| formula | space group | case | functional | result |
|---|---|---|---|---|
| rhombohedral KNa2ScI6 | R3 | neutral vacant iodine site (Va_I) (site 1 of 2), 30-atom supercell | DFT-PBEsol | net spin magnetisation per cell 1 μ_B; largest atomic spin magnetic moment 0.339 μ_B |
| orthorhombic ScAgSnS4 | Imma | selenium substituting for sulfur (Se_S) (next to 1 Ag, 1 Sc and 2 Sn), on 1 of 16 sublattice sites | r²SCAN+SOC | calculated maximum bandgap in the neighbourhood of the Fermi energy 0.354 eV; calculated gap between the highest occupied and lowest unoccupied levels 0.354 eV |
| MgPb2I6 | C2/m | - | HSE06+D3 | length of lattice vector a 16.50 Å; unit-cell edge length b 4.425 Å; lattice constant c 10.59 Å; volumetric mass density 5.312 g/cm3; avg. NN distance rNN 3.058 Å; β (conventional cell) 104.1 deg |
| Co5NiGa6 | - | (010)-oriented slab, around 12 Å thick, {110} surface in the parent cubic setting, substitutional Fe on the outermost Co sites | hybrid DFT (HSE06) | net spin moment 0.71 μB/atom |
| triclinic KHSeO3 (110) surface | P-1 | film thickness 10.0 Å | hybrid DFT (HSE06) | electron affinity 1.65 eV |
| monoclinic Ta2WMo8 | C2/m | - | DFT (r2SCAN) | smallest interatomic separation 2.709 Å |
| tetragonal YNb2Fe2 | I4/mmm | neutral niobium on the iron site (Nb_Fe), 25-atom supercell | DFT (r2SCAN) | avg. 1NN radial relaxation around the defect (+ outward, − inward) 0.138 Å; largest atomic shift in the host crystal 0.325 Å |
| tetragonal Sr8Pd5Au | I-4 | - | DFT (LDA) | electronic density of states near the Fermi level (within about 0.4 eV) 0.440 states/eV per atom |
| tetragonal Cs5AgBr4 | I4/mmm | - | PBEsol+D3 | directionally averaged hole effective mass (harmonic mean) 0.620 m0 |
| La3B4 | Immm | (100) surface, 7.9 Å film | HISS | electronic density of states near the Fermi level (within about 0.2 eV) 0.423 states/eV per atom |
| La6P5S | C2/m | (010) surface, 18.9 Å film | r²SCAN+D4 | surface energy γ 1.51 J/m^2 |
| AuAsO4 | I-4 | (100) surface, 6.0 Å film | DFT (LDA) | calculated band gap 1.58 eV |